Computed values

When La4PtZn2Pd (Pmm2) is calculated with PET-OMat-S (machine-learned potential) (remark: without LO-TO splitting), the highest Γ-point phonon frequency is 152 cm^-1.
When Fe5PtPdNi (Amm2) is calculated with MACE-MPA-0 (machine-learned potential) (remark: without LO-TO splitting), the highest Γ-point phonon frequency is 213 cm^-1.
We ran PBEsol on Y8C2BiAs3 (Amm2) (remark: without LO-TO splitting) and found that its highest Γ-point phonon frequency is 565 cm^-1.
When PbZn4SSe4 (R3m) is calculated with MACE-MPA-0 (machine-learned potential) (remark: without LO-TO splitting), the highest Γ-point phonon frequency is 217 cm^-1.
We ran MACE-MPA-0 (machine-learned potential) on PdNi6Ge4 (P3m1) (remark: without LO-TO splitting) and found that its highest Γ-point phonon frequency is 278 cm^-1.
When CrRh6Ag (P4/mmm) is calculated with SevenNet-l3i5 (machine-learned potential) (remark: without LO-TO splitting), the highest Γ-point phonon frequency is 224 cm^-1.
We ran r2SCAN on Ag3NbS2Se2 (Cmm2) (remark: without LO-TO splitting) and found that its highest Γ-point phonon frequency is 388 cm^-1.
We ran PBEsol on a sheet of HfZrS2Te2 (+1.5% uniaxial strain in its plane, at right angles to a shortest lattice vector) (remark: without LO-TO splitting) and found that its highest Γ-point phonon frequency is 303 cm^-1.
We ran HSE06 on Mg5Zr4 (I4/mmm) (remark: without LO-TO splitting) and found that its highest Γ-point phonon frequency is 243 cm^-1.
When MnFe2Ni (P4/mmm) is calculated with MACE-MPA-0 (machine-learned potential) (remark: without LO-TO splitting), the highest Γ-point phonon frequency is 231 cm^-1.
We ran PBEsol on MnZn3Te2Se2 (Cmm2) (remark: not the ground state; without LO-TO splitting) and found that its highest Γ-point phonon frequency is 233 cm^-1.
When TaCo2Pd (Pmmn) is calculated with PET-OMat-S (machine-learned potential) (remark: without LO-TO splitting), the highest Γ-point phonon frequency is 240 cm^-1.
We ran PET-OMat-S (machine-learned potential) on Fe2Rh3Pt2 (C2/m) (remark: not the ground state; without LO-TO splitting) and found that its highest Γ-point phonon frequency is 217 cm^-1.
When ordered TlGaS1.5Te0.5 (Pm) is calculated with PBEsol (remark: without LO-TO splitting), the highest Γ-point phonon frequency is 324 cm^-1.
When ordered PbHf0.5Ti0.5O3 (Fm-3m) is calculated with MACE-MPA-0+D3(BJ) (machine-learned potential) (remark: without LO-TO splitting), the highest Γ-point phonon frequency is 810 cm^-1.
We ran HSE06 on RePt3O6 (Cmmm) (remark: without LO-TO splitting) and found that its highest Γ-point phonon frequency is 724 cm^-1.
We ran PET-OMat-S (machine-learned potential) on AuAgCu2In2 (P3m1) (remark: without LO-TO splitting) and found that its highest Γ-point phonon frequency is 169 cm^-1.
When LiNiO6I (P312) is calculated with PBEsol (remark: without LO-TO splitting), the highest Γ-point phonon frequency is 683 cm^-1.
We ran MACE-MPA-0 (machine-learned potential) on Ca2ZnSO6 (R-3) (remark: without LO-TO splitting) and found that its highest Γ-point phonon frequency is 707 cm^-1.
When Pb5SnZnTe7 (R3m) is calculated with MACE-MPA-0 (machine-learned potential) (remark: without LO-TO splitting), the highest Γ-point phonon frequency is 139 cm^-1.
When VNi5 (C2/m) is calculated with PBEsol (remark: without LO-TO splitting), the highest Γ-point phonon frequency is 285 cm^-1.
We ran SevenNet-l3i5 (machine-learned potential) on MnGeN2 (P63/mmc) (remark: without LO-TO splitting) and found that its highest Γ-point phonon frequency is 743 cm^-1.
We ran MACE-MPA-0 (machine-learned potential) on Co2In2SnSb (R3m) (remark: without LO-TO splitting) and found that its highest Γ-point phonon frequency is 192 cm^-1.
When C18H12Br4 (P-1) is calculated with PET-MAD-S 1.6+D3(BJ) (machine-learned potential) (remark: without LO-TO splitting), the highest Γ-point phonon frequency is 3211 cm^-1.
When CF4 (C2/c) (at 4 GPa) is calculated with vdW-DF-C09 (remark: without LO-TO splitting), the highest Γ-point phonon frequency is 1268 cm^-1.
When MnRu2In3 (P4/mmm) is calculated with LDA (remark: without LO-TO splitting), the highest Γ-point phonon frequency is 215 cm^-1.
When Ta2NbRe4 (C2/m) is calculated with PBEsol (remark: without LO-TO splitting), the highest Γ-point phonon frequency is 256 cm^-1.
When ordered In0.8Ga0.2P0.8As0.2 (I-4m2) is calculated with GFN1-xTB (tight binding) (remark: without LO-TO splitting), the highest Γ-point phonon frequency is 361 cm^-1.
When CuZnGa2 (Cmcm) is calculated with HSE06 (remark: without LO-TO splitting), the highest Γ-point phonon frequency is 210 cm^-1.
We ran PBEsol on RbScSSe (R3m) (remark: without LO-TO splitting) and found that its highest Γ-point phonon frequency is 304 cm^-1.
When Co4PdCu (P-6) is calculated with PBEsol (remark: without LO-TO splitting), the highest Γ-point phonon frequency is 284 cm^-1.
We ran MACE-MPA-0 (machine-learned potential) on GaAl6NAs6 (Cm) (remark: without LO-TO splitting) and found that its highest Γ-point phonon frequency is 589 cm^-1.